DFT results

MgBeSi$_{2}$As$_{2}$P$_{2}$ in #5 by HSE03 → average volume per atom 19.8 Å^3/atom
SrCa$_{2}$O$_{3}$ in #164, (10-10) facet, 9.0 Å film by HSE06 → computed bandgap energy 1.35 eV
Cd$_{2}$ZnS$_{3}$ in #31, (010) facet, 12.1 Å film by PBEsol → computed minimum direct band gap 1.628 eV
ordered TiTe$_{1.5}$Se$_{1.5}$ in #6 by r2SCAN+D3(BJ) → average DOS within approximately ±0.4 eV of the Fermi level 0.253 states/eV per atom, alloy formation enthalpy from the P21/m parent compounds TiSe$_{3}$ and TiTe$_{3}$ 7.765 meV atom⁻¹
Ti$_{2}$Sn$_{3}$SSe$_{9}$ in #1, P on the Se site ($\mathrm{P_{Se}}$) (site 6 of 9), 1 in 18 by rVV10 → substitutional energy 1.39 eV
Sc$_{4}$IrCu$_{2}$In in #166 by PET-OMat-S (machine-learned potential) → E$_{f}$ -0.53 eV per atom
AlHO<sub>5</sub>Te in #15 by SevenNet-0+D3(BJ) (machine-learned potential) → E$_{f}$ -1.58 eV per atom
RhNiCu$_{2}$ in #166 by r2SCAN → magnetic moment 0.23 μ_B/atom
Rh$_{2}$Ni$_{3}$, (001) thin film, about 13 Å thick ({110} on the underlying cubic axes), with Co for the outermost Ni by PBEsol → average nearest-neighbor distance ⟨d$_{NN}$⟩ 2.477 angstrom, thickness between the outermost atoms 11.34 angstrom, nearest-neighbor distance between a substituted site and the rest of the film 2.435 angstrom
MgLa2YO in P4/mmm, neutral Mg vacancy, 40-atom cell by r2SCAN → average DOS within approximately ±0.4 eV of the Fermi level 0.843 states/eV per atom
CdGa$_{2}$HfO$_{6}$ in #164 by SevenNet-0 (machine-learned potential) → E$_{f}$ -2.13 eV per atom
Cu$_{2}$SnSSe$_{2}$ in #36, (110) facet, 11.8 Å film by HISS → E$_{vac}$ − E$_{CBM}$ 4.75 eV
BaZrO$_{3}$ in #167, (10-10) facet, 6.8 Å film by r2SCAN+D3(BJ) → valence band maximum below the vacuum level 5.73 eV
Sc$_{4}$RhPdGa$_{2}$ in #166, W on the Sc site ($\mathrm{W_{Sc}}$) (next to 4 Ga, 3 Pd and 1 Rh), 1 in 16 by r2SCAN+SOC (remark: doubtful: it includes the strain energy of another functional's geometry) → substitutional energy 2.57 eV
Y$_{12}$Ni$_{6}$Sn in #204, Pt on the Ni site ($\mathrm{Pt_{Ni}}$), 1 in 12 by r2SCAN-L → average DOS within approximately ±0.4 eV of the Fermi level 0.836 states/eV per atom
YSc$_{3}$Rh$_{4}$Te$_{4}$ in #215 by evGW0@r2SCAN → computed bandgap energy 0.69 eV
V$_{3}$Mn$_{2}$Co in #123 by PBEsol+DMFT → maximum long-time d-shell magnetic moment in the paramagnetic phase 0.817 μ_B, maximum instantaneous local moment of a d shell 1.935 μ_B
Sn$_{2}$Si$_{5}$Ge$_{7}$ in #1, P on the Ge site ($\mathrm{P_{Ge}}$) (site 2 of 7), 1 in 14 by PBEsol (remark: doubtful) → substitutional energy 0.14 eV
YIrGe in #62 by rev-vdW-DF2 → average DOS within approximately ±0.4 eV of the Fermi level 0.428 states/eV per atom
Na$_{2}$AgCl$_{3}$ in #71, (100) facet, 7.9 Å film by mBEEF → computed bandgap energy 2.86 eV
gamma-Y$_{2}$Si$_{2}$O$_{7}$ in #14, B on the Si site ($\mathrm{B_{Si}}$), 1 in 8 by r2SCAN+D3(BJ) → computed largest energy gap near the Fermi level 4.353 eV, computed electronic gap between occupied and empty levels 0.854 eV
Cd$_{7}$ZnSe$_{5}$Te$_{3}$ in #6, neutral Te self-interstitial ($\mathrm{Te_{i}}$), 32-atom cell, from the pure elements by PET-MAD-S 1.6 (machine-learned potential) → energy of formation 1.89 eV
CaCu2Al2 in P4/nmm, (100) surface, 6.2 Å film by HSE06 (remark: doubtful) → average DOS within approximately ±0.2 eV of the Fermi level 0.266 states/eV per atom
MgSc$_{2}$Hf in #166, (10-10) facet, 9.2 Å film by HSE06 (remark: doubtful: it includes the strain energy of another functional's geometry) → surface energy σ 1.36 J/m^2
La$_{2}$IrAgZn in #2, neutral Ag antisite on the Ir site ($\mathrm{Ag_{Ir}}$), 30-atom cell by HSE06 → average DOS within approximately ±0.4 eV of the Fermi level 0.582 states/eV per atom
Ag2MnSnS4 in I-4, Bi substituting for Sn, 1 in 4 by r2SCAN → substitutional energy 1.44 eV
BiAsSe$_{3}$, neutral Se vacancy ($\mathrm{V_{Se}}$) (next to 3 As) in a sheet, 45-atom cell, from the pure elements by r2SCAN (remark: doubtful: it includes the strain energy of another functional's geometry) → energy of formation 1.73 eV
USiSe in #139, (100) facet, 7.7 Å film by MS-B86bl (remark: doubtful: it includes the strain energy of another functional's geometry) → surface energy σ 1.20 J/m^2
SrMg$_{5}$Zn$_{2}$ in #71, neutral Mg vacancy ($\mathrm{V_{Mg}}$) (9-fold site), 24-atom cell, from the pure elements by PET-MAD-S 1.6 (machine-learned potential) → energy of formation 1.13 eV
Mg$_{3}$V$_{2}$O$_{8}$ in #166, (0001) facet, 13.7 Å film by HSEsol → E$_{vac}$ − E$_{CBM}$ 5.11 eV
AgCoCl$_{3}$ in #36 by r2SCAN+D3(BJ) (remark: not the ground state) → magnetic moment 0.60 μ_B/atom
SrMgAgAl2 in Imm2 by r2SCAN → cell length a 4.423 angstrom, lattice parameter b 4.556 angstrom, cell parameter along the c axis 11.60 angstrom